First-principles data

formula & symmetry & method & result \\
\hline
P3 Rh4 Y1 & P4/mmm, tetragonal & PBEsol & elastic constant C33 344.8 GPa; elastic constant C44 72.57 GPa; Poisson's ratio (Hill average) 0.307; longitudinal speed of sound in a polycrystal 6.212 km/s; transverse speed of sound in a polycrystal 3.278 km/s; elastic Debye temperature 446.3 K \\
Mo3 Ta4 & P6/mmm, hexagonal & PBEsol & elastic constant C33 376.8 GPa; elastic constant C44 42.09 GPa; highest zone-centre vibration of the computed cell 327.3 cm⁻¹; Poisson's ratio (Hill average) 0.377; longitudinal speed of sound in a polycrystal 4.735 km/s; transverse speed of sound in a polycrystal 2.106 km/s \\
La1 O8 Ta1 Ti2 & I-4m2, tetragonal & PBEsol & elastic constant C33 385.1 GPa; elastic constant C44 34.57 GPa; Poisson's ratio (Hill average) 0.364; longitudinal speed of sound in a polycrystal 6.653 km/s; transverse speed of sound in a polycrystal 3.079 km/s; elastic Debye temperature 439.2 K \\
TiZrSSe3 & P3m1 & rVV10 & elastic constant C33 43.86 GPa; elastic constant C44 11.66 GPa; Poisson's ratio (Hill average) 0.241 \\
Bi1 I6 K1 Sr1 & P312, trigonal & WC & elastic constant C33 9.52 GPa; elastic constant C44 2.88 GPa; Poisson's ratio (Hill average) 0.363; longitudinal speed of sound in a polycrystal 1.745 km/s; transverse speed of sound in a polycrystal 0.809 km/s; elastic Debye temperature 74.98 K \\
Ga2 Nb1 Rh3 & P4/mmm, tetragonal & HSEsol & elastic constant C33 384.1 GPa; elastic constant C44 126.4 GPa; Poisson's ratio (Hill average) 0.308; longitudinal speed of sound in a polycrystal 6.016 km/s; transverse speed of sound in a polycrystal 3.169 km/s; elastic Debye temperature 440.2 K \\
Rb2CsTcO4 & I-4 & PBEsol & elastic constant C33 23.08 GPa; elastic constant C44 10.89 GPa; Poisson's ratio (Hill average) 0.344; longitudinal speed of sound in a polycrystal 3.022 km/s; transverse speed of sound in a polycrystal 1.476 km/s; elastic Debye temperature 176.2 K \\
La2Ag2SiZn & P3m1 & PBEsol & elastic constant C33 69.89 GPa; elastic constant C44 2.80 GPa; Drude plasma energy (mean over directions) 3.073 eV; Drude plasma energy (in the basal plane) 3.004 eV; Drude plasma energy (along c) 3.208 eV; resistivity times mean free path, ρλ (mean over directions) 16.38 10⁻¹⁶ Ω m² \\
chalcopyrite LiGaSe2 & - & PBEsol & elastic constant C33 53.09 GPa; elastic constant C44 26.35 GPa; highest zone-centre vibration of the computed cell 341.4 cm⁻¹; Poisson's ratio (Hill average) 0.307; longitudinal speed of sound in a polycrystal 3.808 km/s; transverse speed of sound in a polycrystal 2.008 km/s \\
As1 Ca2 Ir3 & R-3m, rhombohedral & HSE06 & elastic constant C33 267.4 GPa; elastic constant C44 40.34 GPa; Poisson's ratio (Hill average) 0.321; longitudinal speed of sound in a polycrystal 4.584 km/s; transverse speed of sound in a polycrystal 2.355 km/s; elastic Debye temperature 302.1 K \\
Ni1 P1 Ti1 & P63/mmc, hexagonal & HSE06 & elastic constant C33 245.6 GPa; elastic constant C44 94.17 GPa; Poisson's ratio (Hill average) 0.292; longitudinal speed of sound in a polycrystal 7.279 km/s; transverse speed of sound in a polycrystal 3.945 km/s; elastic Debye temperature 558.4 K \\
Cr3 Ta4 & P6/mmm, hexagonal & HISS+SOC & elastic constant C33 414.0 GPa; elastic constant C44 49.40 GPa; Poisson's ratio (Hill average) 0.365; longitudinal speed of sound in a polycrystal 4.948 km/s; transverse speed of sound in a polycrystal 2.281 km/s; elastic Debye temperature 309.1 K \\